Within ωB97X-D3(BJ), the activated complex of the insertion SiH₃CH₃(g) + SiH₂(g) → CH₃SiH₂SiH₃(g) (singlet path) is found to have a magnitude of the imaginary frequency of 131 cm-1 and a total Hirshfeld charge on the first reactant's atoms of 0.12 e.
Within ωB97X-D3(BJ), the gas-phase TS for MoCl₅ + Si(OH)(CH₃)(OSiH₃)₂ → Mo(OSi(CH₃)(OSiH₃)₂)Cl₄ + HCl (doublet path; second reactant: a molecular model of a silanol beside a methyl; surface modeled: a low-k organosilicate) is found to have a magnitude of the imaginary frequency of 985 cm-1, a total Hirshfeld charge on the first reactant's atoms of 0.05 e and a net spin population on the first reactant's atoms of 0.99.